Zn3Sb2 in Pn-3m by DFT (LDA) => volume 23.7 Å³/atom
Pb2GeSn in P3m1 by DFT-PBEsol => density of states within about 0.2 eV of the Fermi level 0.603 states/eV per atom, mean Fermi velocity 5.914 10⁵ m/s
Co2TiWO8 in Amm2 by DFT-PBEsol (remark: not the ground state; doubtful: it includes the strain energy of another functional's geometry) => formation energy -1.65 eV/atom
Ge3Si3N8 in R3, -0.8% biaxial strain in the (0001) plane by DFT (LDA) => energy relative to the unstrained cell 2.532 meV/atom, mean in-plane stress, positive in tension -4.355 GPa